At the hybrid DFT (HSE06) level, AlNiCu2 [Pmm2] shows a theoretical bandgap of 0.00 eV.
According to DFT (r2SCAN), Cs2SnF3Br [I4mm] has a theoretical bandgap of 4.01 eV.